Computed values

PBEsol on HSE06 geometries gives a Li-for-Zn substitution in monoclinic InGaZnO<sub>4</sub> [No. 10] (Ga and Zn ordered in rows, charge 0, spin 1/2, about C1 symmetry, nucleus: O with 1 Ga at 1.91 Å, 1 Li at 2.03 Å and 1 Zn at 2.03 Å, with the most spin) an isotropic ¹⁷O hyperfine constant A<sub>iso</sub> of -22.7 MHz, a ¹⁷O dipolar hyperfine coupling T (A∥ = a<sub>iso</sub> + 2T) of -79.7 MHz, a C<sub>Q</sub>(¹⁷O) of -7.04 MHz and an atomic spin population (Voronoi partitioning) of 0.537 electrons. RPBE predicts that tetragonal Mg [No. 139] (remark: not checked against measurements; the lattice has imaginary phonons at 295 K in one or more functionals) has a specific Sharvin conductance, (001) plane of 0.823 ×10¹⁵ S/m², a specific Sharvin conductance, (100) plane of 0.868 ×10¹⁵ S/m², a specific Sharvin conductance, (110) plane of 0.877 ×10¹⁵ S/m², a specific Sharvin conductance, (101) plane of 0.864 ×10¹⁵ S/m², a specific Sharvin conductance, (111) plane of 0.878 ×10¹⁵ S/m² and a direction-averaged specific Sharvin conductance of 0.872 ×10¹⁵ S/m². HSE06 on r²SCAN+rVV10 geometries gives Nb-doped polar orthorhombic (Pca2_1) Hf<sub>0.5</sub>Zr<sub>0.5</sub>O<sub>2</sub> with Nb on 12.5% of the cation sites and compensating vacancies on 3.12% of the cation sites (fully relaxed, one Zr<sub>14</sub>Hf<sub>13</sub>Nb<sub>4</sub>O<sub>64</sub> SQS, uniform switching through the tetragonal P4_2/nmc structure) (remark: the tetragonal structure is no minimum here, so the path may pass by others) a calculated E<sub>g</sub> (at the transition state) of 4.61 eV. HSE06 hybrid DFT gives interstitial Ag in cubic Y2O3 [Ia-3] (remark: a lower state may be missing; the carriers may be the host's own; less sure for a partly filled d or f shell; a charge may not be stable; the host's gap may be too narrow; this method missed its lab check) a (3+/2+) level relative to the valence band maximum of 0.36 eV and a (3+/2+) level's depth below the conduction band minimum of 5.29 eV. HSE06 (partly with r²SCAN force constants) + T-matrix and Boltzmann transport predicts that F at an interstitial site in 3C-SiC [No. 216] (q = -1, n<sub>def</sub> = 1 × 10²⁰ cm⁻³, no scattering by free carriers) (remark: the same calculation in r2SCAN missed its lab check on dopants that give free carriers; the defect's scattering is probably a little low) has an avg. phonon-defect relaxation rate 1/τ<sub>def</sub> (f = 2 THz) of 0.13 ns⁻¹, an avg. phonon-defect relaxation rate 1/τ<sub>def</sub> (f = 3 THz) of 0.72 ns⁻¹, an avg. phonon-defect relaxation rate 1/τ<sub>def</sub> (f = 4 THz) of 2.5 ns⁻¹, an avg. phonon-defect relaxation rate 1/τ<sub>def</sub> (f = 6 THz) of 15 ns⁻¹, an avg. phonon-defect relaxation rate 1/τ<sub>def</sub> (f = 8 THz) of 65 ns⁻¹ and an avg. phonon-defect relaxation rate 1/τ<sub>def</sub> (f = 12 THz) of 99 ns⁻¹. ωB97X-D3(BJ) gives gaseous AlMe2(vinyl)⁻ (doublet, anion of: dimethyl(vinyl)aluminium) (remark: the ion is at best metastable) a length of the shortest bond between central Al and ligand C of 2.002 Å, a longest Al–C distance from the central atom to a ligand of 2.011 Å, a smallest C–Al–C bond angle of 110 ° and a largest carbon–aluminum–carbon bond angle of 112 °. rev-vdW-DF2 gives the band of the O-H stretch of OH bonded to Hf (one mode per cell) at the reacting site before the step O-H* + ZnEt2 → O-ZnEt* + C2H6 on hydroxylated monoclinic HfO2(-111), with 2.3 terminal OH and 2.3 bridging OH per nm² (1.3 nm² cell) (remark: such values missed their lab check in r2SCAN+rVV10) a harmonic frequency ω of 3684 cm-1. HSE06 ΔSCF on r²SCAN+rVV10 geometries predicts that a Si atom (bonded to 2 Cl, and to O of the surface) of intact adsorbed SiCl2 on amorphous Al<sub>2</sub>O<sub>3</sub> with 7.2 OH groups/nm² (coverage = 0.90/nm2) (remark: its lab check passed, but had no case like this; one small patch, and a learned potential made the glass; the surface is metastable, as it has a lower form; at best metastable, as a reacted form is lower; a bond of the surface opens) has a binding energy E<sub>b</sub> of the silicon 2p3/2 level with respect to the vacuum level of the surface without adsorbates (calibrated to one measured line) of 106.74 eV. ωB97M-V//ωB97X-D3(BJ) gives the gas-phase dissociation Y(tBu)Cl2⁻ → YCl2⁻ + tBu (remark: not checked against measurements) a dissociation energy at 0 K of 1.97 eV. r²SCAN on r²SCAN+rVV10 geometries gives a Si atom (bonded to 3 H and Cl) of intact adsorbed SiH3Cl on O-precovered Ru(0001) (0.25 ML, hcp sites, 2×2) (coverage = 0.99/nm2) (remark: at best metastable, as a reacted form is lower) a ground-state QTAIM charge of Si of 2.64 e, a Bader charge of Si with the core hole (hole charge included) of 1.57 e and a Bader electron gain ΔN of the adsorbate in response to core ionization (overestimates the transferred charge) of 0.61. HSE06 (relaxed in HSE06) gives H interstitial in an amorphous Ga-Zn mixed oxide (Ga:Zn = 1:1 by moles of metal) (avg. over sites) (remark: a learned potential made the glass; not checked against measurements; in r2SCAN it would probably ionise first at some sites; a larger cell would probably lower r2SCAN's barrier at some sites) a lowest activation energy for one-step transfer of H from metal to oxygen forming OH, charge -1 of 1.41 eV. r²SCAN ΔSCF on r²SCAN+rVV10 geometries gives a C atom (in C3H7Cl2Si; bonded to 3 H and C) of the adsorbed product of the step Si-H* + Si(nPr)Cl3 → Si-Si(nPr)Cl2* + HCl on H–Si(100)(2×1) with one Si–H bond per dimer atom (coverage = 0.85/nm2) (remark: its lab check passed, but had no case like this; the product may have lower forms) a binding energy E<sub>b</sub> of the carbon 1s level with respect to the vacuum level of the surface without adsorbates (calibrated to one measured line) of 289.33 eV. r²SCAN+rVV10 gives the reaction O-H* + Ir(MeCp)(chd) → O-Ir(chd)* + MeCpH (first ligand exchange; chd = 1,3-cyclohexadiene) on α-cristobalite SiO2(101) with 4.9 single silanols per nm² (1.63 nm² cell) (remark: not checked against measurements) a reactant adsorption energy (negative if bound) of -0.92 eV, an energy of the separated products relative to the separated reactants of 1.49 eV, a reaction energy ΔE, separated reactants → separated products, at the most favorable site found of 1.15 eV, an energy of the adsorbed products relative to the separated reactants, before desorption of -0.01 eV and an energy needed to release the adsorbed product into the gas phase of 1.50 eV. rev-vdW-DF2 gives CH<sub>3</sub>C(O)CHC(O)CO on Cu(111) a shortest O-Cu distance (adsorbate O, surface Cu) of 2.03 Å, a shortest C-Cu distance (adsorbate C, surface Cu) of 1.98 Å, a maximum C-C bond length within the adsorbate of 1.54 Å and a largest C-O bond length inside the adsorbate of 1.27 Å. optB88-vdW//rev-vdW-DF2 gives loss of one I atom from adsorbed SiIOH to the surface, forming SiOH* and I*, on Si-terminated Mo<sub>3</sub>Si(110) (remark: not checked against measurements) a Δ<sub>r</sub>E for separately adsorbed species of -0.07 eV. B2GP-PLYP-D3(BJ)//ωB97X-D3(BJ) gives the gas-phase dissociative electron attachment e⁻ + ZrF2(NH2) → ZrF(NH2)⁻ + F (remark: not checked against measurements) a minimum energy thermochemically required for the reaction at 0 K of 6.26 eV. rev-vdW-DF2//r²SCAN+rVV10 predicts that the reaction Ga* + 3 HCOOH(g) → Ga vacancy holding 3 H + Ga(HCOO)3(g) at a top Ga atom (originally bonded to 3 O) on bare β-Ga2O3(010) (1.37 nm² cell) (remark: r2SCAN+rVV10 missed its lab check on which materials etch; the surface is metastable, as it has a lower form) has an overall reaction energy per removed atom of -3.13 eV. LAK on r²SCAN geometries gives an H atom (neighbours Ga at 1.57 Å (which has 3 O); nearest O at 2.62 and 2.78 Å) at an O vacancy holding one H (charge 0; as H on metal; the missing O was bonded to 1 Ga and 2 Zn; nearest metals Ga at 1.6 Å, Zn at 2.1 Å, Zn at 2.9 Å, Zn at 3.1 Å and Zn at 3.5 Å) in amorphous Ga-Zn oxide (Ga:Zn = 1:5) (remark: a learned potential made the glass; this form is never the stable one in HSE06) an integrated s spin density within the atom's PAW sphere of 0.006 electrons. r2SCAN meta-GGA gives an O atom (bonded to 2 In and 2 Zn; to 2 In and 3 Zn without the defect; 3.43 Å from the defect) at interstitial H (charge +1; as a hydroxyl; nearest metals Zn at 2.4 Å, Zn at 2.6 Å, In at 2.6 Å, In at 2.8 Å and In at 3.0 Å) in non-crystalline In-Zn oxide of metal composition In:Zn = 1:1 (remark: such values missed their lab check; a learned potential made the glass) a ¹⁷O NMR quadrupolar coupling parameter C_Q of -3.40 MHz and an electric field gradient asymmetry parameter of 0.71. rev-vdW-DF2 gives C2H5 adsorbed on N/Ti-terminated TiN(100) (remark: this method missed its lab check) a formation energy relative to CH<sub>4</sub>(g) and H<sub>2</sub>(g) of 1.26 eV. DFT (PBEsol) predicts that magnesium- and silicon-codoped wurtzite AlN, with 8.33% and 8.33% of cation sites occupied, respectively (single-domain (0001) epitaxial film, +1% biaxial strain, alloy modeled by one Al<sub>40</sub>Mg<sub>4</sub>Si<sub>4</sub>N<sub>48</sub> SQS) (remark: the same calculation in r2SCAN+rVV10 missed its lab check) has a d33,f (clamped film, out-of-plane) of 5.81 pm/V. ωB97X-D3(BJ) gives gaseous Ge(iPr)Cl3⁻ (doublet, anion of: trichloro(isopropyl)germane) a largest chlorine–germanium–chlorine bond angle of 150 °. r²SCAN-D4/SMD//B3LYP-D4 gives the aqueous cleavage of the Si-C bond of SiF3-CH2SiH3 (a cluster model of SiC or SiCO) by HF (3 further explicit waters, etchant at 1 mol/L, associative path) (remark: this method missed its lab check) a reactant-complex free energy at 25 °C, referenced to the free reactants of 28.9 kJ mol⁻¹, a G<sub>rel</sub> of the Si–F bond-forming, H-transfer transition state TS1 (25 °C, zero at separated reactants) of 36.6 kJ mol⁻¹, a ΔG(separated reactants → intermediate adduct) at 25 °C of 12.3 kJ mol⁻¹, a Gibbs energy of the second transition state relative to the separated reactants (Si-O forms, Si-C breaks and 2 H transfers, 25 °C) of 126.0 kJ/mol and a Gibbs free energy of the product complex relative to the separated reactants at 25 °C of -71.4 kJ mol⁻¹. PBE0-D3(BJ) predicts that the gas-phase reaction Sn(NMe2)(OH)3 → Sn(NMe2)(OH)2 + OH has a Sn-L bond length in the reactant (L = leaving ligand, bound through O) of 1.958 Å, a total WMBO to the leaving ligand of 0.72, a relaxed force constant of the breaking bond of 329 N/m, a sum of Bader atomic charges over the leaving ligand in the reactant of -0.63 e and a vertical bond dissociation energy, electronic energy only of 370 kJ mol⁻¹.